Crystal  Space group  System  Theory  Incompressibility [GPa]
Fe4CoPdMn2  I4/mmm  -  PET-OMat-S (machine-learned potential)  104
Al2Ga3V3  No. 47  -  r2SCAN meta-GGA  143
Ce2CoNiN  P4/mmm  -  DFT (PBEsol)  125
tetragonal Pt2Si  -  -  DFT (PBEsol)  231
Rb2Sn2SbBi  P3m1  -  SevenNet-l3i5 (machine-learned potential)  12
NiPt2CoW2  No. 99  in the Fe2CoPt2Ni lattice  r2SCAN meta-GGA  377
Cs2YbBrCl3  Cmme  -  DFT (PBEsol)  20
Al4CN2Se  No. 121  -  r2SCAN meta-GGA  151
CoRu3NbHf3  No. 38  -  MACE-MPA-0 (machine-learned potential)  181
ScRuBi2O6  No. 123  -  MACE-MPA-0 (machine-learned potential)  160
Cu6S5Se  R3m  -  PET-OMAD-S (machine-learned potential)  90
PbSb2S4  No. 166  -  r²SCAN+rVV10  40
AlSc6N7  No. 139  -  PET-OMat-S (machine-learned potential)  196
NiCo2Mn  No. 119  -  DFT (PBEsol)  243
Ti2Hf2Ge3  No. 12  -  MACE-MPA-0 (machine-learned potential)  135
In4GaN4Bi  No. 160  -  SevenNet-0 (machine-learned potential)  67